With PBE, we obtain for monoclinic rubidium silver selenide (RbAg3Se2) [C2/m] a density of 6.06 g/cm³, an energy above competing phases of 26 meV/atom, a cohesive energy of 2.69 eV/atom and a states at Fermi level of 0.01 per eV per atom.

Calculations on Fe3HfN4 [R3m] with r²SCAN yield a density of 7.32 g/cm³ and a cohesive energy of 5.52 eV/atom.

With r2SCAN+rVV10, we obtain for scheelite-type KIO4 a density of 3.84 g/cm³, an energy above competing phases of 79 meV/atom and a cohesive energy of 3.10 eV/atom. Experimentally, it has a density of 3.62 g/cm³.

Calculations on KVO3 [Pbcm] with r2SCAN+U yield a density of 2.93 g/cm³ and an energy above competing phases of -18 meV/atom. Experimentally, it has a density of 2.848 g/cm³ (orthorhombic, calculated from measured cell, X-ray density).

With PBE, we obtain for K3VO4 [Pmn21] a density of 2.31 g/cm³, an energy above competing phases of -118 meV/atom and a cohesive energy of 4.73 eV/atom.

Calculations on monoclinic lithium manganese fluoride (LiMn2F6) [C2] with r2SCAN+U yield a density of 3.76 g/cm³ and an energy above competing phases of 10 meV/atom.

Calculations on BeB3O5F [Pc] with r²SCAN yield a density of 2.96 g/cm³ and a cohesive energy of 6.47 eV/atom.

With r2SCAN+rVV10, we obtain for KSnSb [P63mc] a density of 4.31 g/cm³, an energy above competing phases of -38 meV/atom and a cohesive energy of 2.82 eV/atom.

With PBE, we obtain for orthorhombic rubidium europium fluoride (RbEuF3) [Pnma] a density of 4.62 g/cm³, an energy above competing phases of 13 meV/atom, a cohesive energy of 4.54 eV/atom and a states at Fermi level of 0.43 per eV per atom.

With r²SCAN, we obtain for monoclinic calcium magnesium vanadium nitride (CaMgVN3) [Cc] a density of 3.23 g/cm³, an energy above competing phases of 22 meV/atom and a cohesive energy of 5.07 eV/atom.

With r2SCAN+rVV10, we obtain for CaCrCl6 [R3] a density of 2.53 g/cm³, an energy above competing phases of 115 meV/atom, a cohesive energy of 3.49 eV/atom and a states at Fermi level of 0.11 per eV per atom.

With r²SCAN, we obtain for tetragonal calcium ruthenium phosphide (CaRuP) [P4/nmm] a density of 4.52 g/cm³, a cohesive energy of 4.85 eV/atom and a states at Fermi level of 0.52 per eV per atom.

With PBE, we obtain for tetragonal rubidium niobium nitride (RbNbN2) [P4_12_12] a density of 4.21 g/cm³, an energy above competing phases of -165 meV/atom and a cohesive energy of 5.38 eV/atom.

With r²SCAN, we obtain for orthorhombic calcium oxide (CaO6) [Ccce] a density of 2.65 g/cm³ and a cohesive energy of 3.44 eV/atom.

With r2SCAN+U, we obtain for tetragonal Mn4 O6 Si1 [I-4] a density of 4.11 g/cm³ and an energy above competing phases of 73 meV/atom.

With r²SCAN, we obtain for CsBiS2 [R-3m] a density of 5.49 g/cm³, an energy above competing phases of -19 meV/atom and a cohesive energy of 3.12 eV/atom.